Computed values

With revPBE+D3, we obtain for ZnMgNa4Si2O8 in P1 (remark: doubtful: it includes the strain energy of another functional's geometry) an energy relative to the composition-weighted average of Na2MgSiO4 and Na2ZnSiO4 in their Pc forms of 0.008 meV/atom.